Hf3AlC (space group Cmcm, orthorhombic), dilute Pt solute
functional: r²SCAN
E_sol(Pt): -2.30 eV
heat of solution of platinum at its solubility limit: 0.31 eV
volume change per Pt solute atom: -1.7 Å^3

Ag8Cu8Zn7ZrSn8Se32 (space group I-4, tetragonal)
functional: r2SCAN+rVV10
bulk modulus B: 60 GPa

CsCu4Se3 (space group P4/mmm, tetragonal), (102)-oriented surface
functional: r²SCAN
surface formation energy: 0.21 J m-2

kesterite Cu2ZnGeS4 (space group I-4)
functional: r²SCAN
optical dielectric constant calculated with r2SCAN: 8.24
experimental value: Cu2ZnGeS4 (phase not stated): electronic permittivity 6.3 (Sellmeier extrapolation to infinite wavelength, spectroscopic ellipsometry)

MgZn2-type ZrOs2, (20-23)-oriented surface
functional: r²SCAN
surface formation energy: 2.89 J m-2

Sc32MgSb31 (space group Im-3m, cubic)
functional: r²SCAN
computed energy band gap: 0.00 eV

ScV3O9 (space group C2/c, monoclinic)
functional: r2SCAN+U
crystallographic density Dx: 2.65 g/cm3
decomposition energy ΔEd (compound minus competing phases): -2 meV/atom

Nb3AlC2 (space group P63/mmc, hexagonal)
functional: r²SCAN
E_f: -0.64 eV atom⁻¹

Zr8N7 (space group C2/m, monoclinic), (221)-oriented surface
functional: r²SCAN
remark: on (221), nearest to Zr
dissociation barrier of adsorbed H2O (r2SCAN): 0.18 eV
TS energy for H2O bond scission calculated with the r2SCAN meta-GGA: -0.559 eV

HgZn2Te3 (space group Cc, monoclinic)
functional: derived from HSE06, and from the study of doping limits (r2SCAN+rVV10, against HSE06's band edges)
separation of the n-type and p-type Fermi-level pinning energies: 1.58 eV

ZnIn2SnO6 (space group Ibca, orthorhombic)
functional: HSE
computed direct band gap: 2.70 eV
computed Eg^SOC: 2.70 eV
crystallographic density Dx: 6.86 g/cm3
decomposition energy ΔEd (compound minus competing phases): 30 meV/atom

RaCaNi (space group P21/m, monoclinic)
functional: r2SCAN+rVV10
average volume per atom: 36.0 Å^3/atom

VMoC (space group P3m1, trigonal)
functional: GGA-PBEsol
bulk modulus B: 261 GPa

Ca8O7(O2) (space group Immm, orthorhombic), spin-restricted
functional: r²SCAN
E_f: -2.96 eV atom⁻¹

RhSi2O(PO4)3 (space group P321, trigonal)
functional: r²SCAN
bulk modulus B: 47 GPa

Pd7In (space group I4/mmm, tetragonal)
functional: r²SCAN
average volume per atom: 15.4 Å^3/atom